First-principles data

PBE+U run on orthorhombic Ca1 Er1 Mn2 O5 (Pmc2₁) finished: formation enthalpy = -2.77 eV/atom
r2SCAN run on hexagonal Hf1 N2 W1 (P6̄m2) finished: formation enthalpy = -1.01 eV/atom